First-principles data

r²SCAN+rVV10 predicts that 4H-SiC(000-1), with one H on each top C atom, after replacing 6.1 H per nm² by F (0.98 nm² cell) (remark: a rebuilt layer, which a real surface needn't reach; on the hexagonally stacked one of this polytype's two terraces) has a no. of broken back bonds (whole cell) of 6.